compound; space group; theory; magnetic moment [Bohr magnetons per atom]
triclinic Re8Hf3Pt3Se12S16; P-1, triclinic; vdW-DF-cx; 0.0